Calculated properties

CaAl$_2$C$_2$ [P$\bar{3}$m1] | WC | mean electron effective mass: 0.38 electron masses
cubic Li$_3$Sb, -1.6% (001) biaxial strain | DFT-r2SCAN | computed band gap: 1.1 eV [experimental value: unstrained Li3Sb (β, Fm-3m): band gap = 1.25 eV]